DFT results

bare Ru(0001) slab, tetrakis(ethylmethylamido)hafnium adsorbed on a full inhibitor layer of 3-hexyne (bound by hexyne → C6H9* + ½ H2; 3.2 per nm²), less one molecule per cell,, slab cell with a surface area of 1.57 nm² by r2SCAN+rVV10 → nearest molecule-to-inhibitor H-H distance 2.23 Å, h(Hf) of the precursor above the uppermost heavy atom of the unperturbed layer 3.7 Å, net Bader charge of the adsorbed molecule 0.00 e
amorphous InGaZnO4 of low density (5.53 g/cm³), O atom (neighbours Zn at 1.95 Å (which has 3 O), Zn at 2.06 Å (4 O), In at 2.14 Å (6 O), In at 2.14 Å (5 O); 2.73 Å from the defect) at an O vacancy (charge +1; the missing O was bonded to 2 In, 1 Ga and 1 Zn; nearest metals Ga at 1.7 Å, Zn at 2.0 Å, In at 2.5 Å, In at 2.9 Å and Ga at 3.2 Å) by HSE06 on r2SCAN geometries (remark: a learned potential made the glass; this form is never the stable one in HSE06) → local s spin magnetization inside the PAW sphere 0.007 electrons, on-site p spin magnetisation within the PAW radius 0.043 electrons
alpha-quartz SiO₂, complex of a sulfur substitutional on oxygen and an oxygen-site vacancy (S(O)–V(O)), in the most stable geometry along its diffusion pathway by DFT-HSE06 (remark: a rival form or path lies close; not checked against measurements) → P_min (q = 0), lowest principal value of the elastic dipole tensor P_ij (P > 0 for expansion) -8.1 eV, intermediate eigenvalue of the elastic dipole tensor in charge state 0 (positive for lattice expansion) 1.4 eV, elastic dipole tensor, max. principal value (q = 0, > 0 for expansion) 11.3 eV
m-HfO₂, tantalum interstitial (Taᵢ), total magnetization (μB): 1 for q = +2, 0 for q = +1 by HISS (remark: such values missed their lab check) → vertical emission energy for recombination of a conduction band electron with the defect in charge state +2 0.92 eV, vertical optical ionization energy, electron to the conduction band, initial charge state +1 2.50 eV
Mo (Im3̄m, no. 229), (111) biaxial tension, equal in-plane strains, zero out-of-plane normal stress by DFT-r2SCAN (remark: past the first instability in r2SCAN) → mean in-plane true stress σ_∥ (biaxial ε = 18%) 39.5 GPa, mean in-plane true stress σ_∥ (biaxial ε = 20%) 39.4 GPa, mean in-plane true stress σ_∥ (biaxial ε = 22%) 39.1 GPa, mean in-plane true stress σ_∥ (biaxial ε = 24%) 38.3 GPa